DFT results

We ran r²SCAN+rVV10 on the etch step (*Si)2(*SiH)Si(OCH3) + HCl(g) → (*Si)2SiCl(OCH3) + *SiH2 (HCl breaking the Si-Si dimer bond) on Si(100)-(2×1), with one H on each dimer atom (1.18 nm² cell) and found that its μ_⊥(TS) − μ_⊥(initial surface) per cell, positive toward the vacuum is -0.31 e Å, its charge q on the reacting Cl at the TS geometry by Hirshfeld partitioning is -0.21 e, its charge q on the reacting H at the TS geometry by Hirshfeld partitioning is -0.03 e and its change Δp in the outward component of the cell's electric dipole moment from the starting surface to the final state with products adsorbed is 0.03 e Å. When the aqueous cleavage of the Si-N bond of Si(NH2)(OH)2-NHSiH3 (a cluster model of silicon nitride) by HF with HCl (3 further explicit waters, etchant at 1 mol/L, its parts already together, associative path) is calculated with r²SCAN-D4/SMD//B3LYP-D4 (remark: this method missed its lab check; the change with temperature is unreliable; probably overstates the barrier, as another protonated group would leave first; rough, as its top isn't a saddle; ωB97M-V's Si-N barriers are far below those from measured etch rates), the log10 k (Eyring, per bond, k in s⁻¹, 80 °C, 1 M preassociated etchant) is 10.1. We ran ωB97X-D3(BJ) on the vapor-phase conversion of NbF₅ and GeH₄ into NbHF₄ and GeH₃F by exchange of ligands and found that its ΔS_r(T = 298 K, P = 1 bar) is 24.3 J/(mol K) and its ΔZPE of reaction is 2.5 kJ/mol. We ran HSE06 on r²SCAN geometries on an In atom (bonded to 6 O; 3.40 Å from the defect) at an O vacancy with two H 4.1 and 4.2 Å away (charge 0; as two H on metals; the missing O was bonded to 4 In; the metals nearest to the vacant site are In at 2.3 Å, In at 2.6 Å, In at 2.6 Å, In at 2.8 Å and Zn at 3.0 Å) in amorphous indium-zinc oxide (1:2 In:Zn) (remark: such values missed their lab check, which had only other elements; a learned potential made the glass) and found that its nuclear quadrupole interaction constant C_Q(¹¹⁵In) is 299 MHz. We ran PBEsol on r²SCAN geometries on Niᵢ migration in TiSi in No. 62 (axes b < c < a) (remark: not checked against measurements) and found that its E_m along [010] is 2.05 eV, its barrier to long-range 3D migration is 2.28 eV and its formation energy of the highest transition state for Ni migration, referenced to bulk Ni is 3.38 eV. We ran PBE0-D3(BJ) on r²SCAN+rVV10 geometries on the reaction Si-C + CH3OH → Si-OCH3 + H-C of one molecule with one Si-C bond in amorphous silicon oxycarbide with 9% C and no H (modelled as Si42C10O64) (at one 2.05 Å bond picked for a low transition state, with the attacked Si bonded to 2 O and 2 C, and the leaving C to 4 Si at angles of 100°, 101° and 113° to the bond) (remark: not checked against measurements; the glass is a bond-switching model) and found that its reactant complex energy with respect to the isolated molecule and the empty glass is -0.51 eV. When the abstraction reaction Ta(CH₃)₃Cl₂ + CF₃ → Ta(CH₂)(CH₃)₂Cl₂ + CHF₃ in the gas phase is calculated with ωB97M-V//ωB97X-D3(BJ), the Eckart tunneling coefficient of the highest-lying transition state at 100 °C is 6.8, the Eckart tunneling coefficient of the highest-lying transition state at 200 °C is 3.3, the Eckart tunneling coefficient of the highest-lying transition state at 300 °C is 2.3 and the Eckart tunneling coefficient of the highest-lying transition state at 400 °C is 1.8. When the gas-phase ligand exchange WBr5 + Al(CH3)2Cl → WBr4Cl + Al(CH3)2Br is calculated with ωB97X-D3(BJ), the W–Br bond distance (reacting bond, first reactant) is 2.39 Å, the W–Br Mayer bond order in the first reactant (reacting bond) is 1.20, the W partial charge in the first reactant (Hirshfeld scheme) is 0.39 e, the R_Al–Cl (reacting bond in reactant 2) is 2.11 Å, the Al-Cl Mayer BO (reacting bond, reactant 2) is 1.14 and the aluminum partial charge in reactant 2 (Hirshfeld scheme) is 0.58 e. When an O atom (bonded to 4 In at 2.11 to 2.24 Å) in amorphous oxide with a metal composition of In:Ga:Zn = 10:1:1 (defect-free, quenched sample 7) is calculated with LAK on r²SCAN geometries (remark: such values missed their lab check; a learned potential made the glass), the ¹⁷O NMR quadrupolar coupling parameter C_Q is -2.20 MHz. We ran HSE06 on r²SCAN geometries on a Ga atom (bonded to 5 O; 3.16 Å from the defect) at an O vacancy holding one H (charge -1; as H on metal; the missing O was bonded to 3 Ga; nearest metals Ga at 1.6 Å, Ga at 1.7 Å, Ga at 2.1 Å, Ga at 3.2 Å and Ga at 3.6 Å) in amorphous gallium-zinc oxide (5:1 Ga:Zn) (remark: such values missed their lab check; a learned potential made the glass; metals trap two of the electrons) and found that its C_Q (e²qQ/h) of ⁷¹Ga is 16.2 MHz. When the reaction Si-O + HBr → Si-Br + H-O of one molecule with one Si-O bond in a-Si₄O₅N₂ (at one 1.64 Å bond picked for a low transition state and for a low product, with the attacked Si bonded to 3 O and 1 N, and the leaving O to 2 Si at an angle of 94° to the bond) is calculated with PBE0-D3(BJ) on r²SCAN+rVV10 geometries (remark: barely checked against measurements; a learned potential made the glass; probably about 0.2 eV too low, to judge by coupled cluster on molecules), the TS energy (relative to the isolated molecule and bare glass) is -0.09 eV and the activation energy relative to the molecule's lowest-energy state next to the bond is 0.36 eV. When a Ga–Ga defect pair (Ga_Sn–Ga_Sn) in rutile SnO₂ in No. 136 (in its lowest form at each charge) is calculated with HSE (remark: the pair may not be bound; not checked against measurements), the variation in defect formation energy with Fermi level at the top of the valence band, charge state -2, isotropic volume change of -1.5% is -143 meV, the variation in defect formation energy with Fermi level at the top of the valence band, charge state -2, isotropic volume change of +1.5% is 127 meV, the strain-induced shift in formation energy under -2% in-plane biaxial strain on (001), q = -2, E_F = E_VBM is -158 meV, the strain-induced shift in formation energy under +2% in-plane biaxial strain on (001), q = -2, E_F = E_VBM is 65 meV, the strain-induced shift in formation energy for charge state q = -2 with E_F at the valence band maximum, uniaxial stress along [100], ε = -1% is -7 meV and the strain-induced shift in formation energy for charge state q = -2 with E_F at the valence band maximum, uniaxial stress along [100], ε = +1% is 16 meV. We ran optB88-vdW//rev-vdW-DF2 on the reaction 1/4 [CuCl]4(g) + 1/2 HCOOH(g) → Cu(s) + 1/2 CO2(g) + HCl(g) (remark: this method missed its lab check, putting depositions too far uphill) and found that its reaction energy (electronic) is -0.08 eV, its reaction free energy at 200 °C with each gas at 1 bar is -0.55 eV, its reaction free energy at 300 °C with each gas at 1 bar is -0.63 eV and its reaction free energy at 400 °C with each gas at 1 bar is -0.71 eV. We ran optB88-vdW//rev-vdW-DF2 on the reaction Al(C2H5)* → Al* + C2H5* on Al-terminated Al3Ti(110) precovered with 10.7 C per nm² (1.4 nm² cell) (remark: the same calculation in rev-vdW-DF2 missed its lab check on clean surfaces' barriers; the layer has a lower arrangement that the search missed; the surface itself rearranges; may include a further rebuilding of the surface) and found that its difference in gas-referenced transition-state energy between the covered and clean surfaces (covered − clean) is -1.52 eV. When the reaction HCOOH* → HCO* + OH* on Ir(111) precovered with 1.9 acac per nm² (1.61 nm² cell, acac: acetylacetonate) is calculated with RPBE//rev-vdW-DF2 (remark: any barrier to entering the layer is left out), the E_TS relative to the gas-phase reactant is 0.60 eV. We ran r²SCAN+rVV10 on a rearranged form of fluorinated monoclinic HfO2(-111), with F, after adsorbing 3.1 HF per nm² (1.31 nm² cell) (remark: a rebuilt layer, which a real surface needn't reach) and found that its average Bader charge on added F atoms coordinated to 2 Hf is -0.75 e and its r(F-Hf), average bond length for added F atoms bonded to 2 Hf is 2.072 Å.